{"formula": "RuPd4CoSi3", "sg": "Amm2", "xc": "DFT-HSE06", "formation energy per atom [eV per atom]": -0.57}
{"formula": "tetragonal Ru2NiSnSi2", "sg": "P4/mmm", "case": "on the lattice of Ru2NiGeSi2", "xc": "DFT-r2SCAN", "average nearest-neighbour interatomic distance [Å]": 2.480, "⟨d⟩ from the Sn site to its 8 NNs [Å]": 2.716}
{"formula": "rhombohedral HfWCSi", "sg": "R3m", "xc": "MACE-MPA-0 (machine-learned potential)", "volume per atom [A^3/atom]": 14.0}
{"formula": "TaB", "sg": "Pnma", "xc": "DFT-HSE06", "computed energy gap [eV]": 0.00, "experiment": "TaB (Cmcm): band gap 0 eV (a metal, no gap)"}
{"formula": "cubic HfFe2", "sg": "Fd-3m", "xc": "HISS", "remark": "doubtful", "volume per atom [A^3/atom]": 15.3}
{"formula": "rhombohedral GaBiC", "sg": "R-3m", "xc": "rev-vdW-DF2", "DOS within ~0.2 eV of E_F [states/eV per atom]": 0.498}
{"formula": "trigonal NaInHfF6", "sg": "P312", "case": "+3% biaxial strain in the (10-10) plane", "xc": "WC", "electron band mass [m_0]": 0.75}
{"formula": "monoclinic ZrTi2SnTe8", "sg": "P2", "xc": "DFT (LDA)", "remark": "doubtful: it includes the strain energy of another functional's geometry", "formation energy per atom [eV per atom]": -0.55}
{"formula": "tetragonal AlCrNi2C", "sg": "P4/mmm", "xc": "DFT-HSE06", "formation energy per atom [eV per atom]": -0.09}
{"formula": "wurtzite BeO", "sg": "P63mc", "xc": "DFT-PBEsol", "electron band mass [m_0]": 0.59}
{"formula": "AuAg2InSn4", "sg": "P-3m1", "xc": "DFT-PBEsol", "DOS within ~0.2 eV of E_F [states/eV per atom]": 0.459}
{"formula": "Ti2Sb2TeSe", "sg": "Imm2", "case": "at 1 GPa", "xc": "TASK", "DOS within ~0.2 eV of E_F [states/eV per atom]": 0.179}
{"formula": "tetragonal BaAlGeF", "sg": "P4/nmm", "xc": "PET-MAD-S 1.6 (machine-learned potential)", "formation energy per atom [eV per atom]": -1.91}
{"formula": "trigonal ScInAl2O6", "sg": "P-3m1", "xc": "DFT-PBEsol", "lowest zone-center optical phonon frequency (negative if imaginary) [cm⁻¹]": 109.5, "mean electronic dielectric constant ε_∞": 4.027, "directionally averaged long-wavelength refractive index": 2.007, "optical birefringence (extraordinary minus ordinary)": -0.068}
{"formula": "tetragonal Sr5Pd", "sg": "P4/mmm", "xc": "DFT-PBEsol", "lowest zone-center optical phonon frequency (negative if imaginary) [cm⁻¹]": 28.80}
{"formula": "rhombohedral BaPbBr", "sg": "R-3m", "xc": "SevenNet-0+D3(BJ) (machine-learned potential)", "formation energy per atom [eV per atom]": -1.46}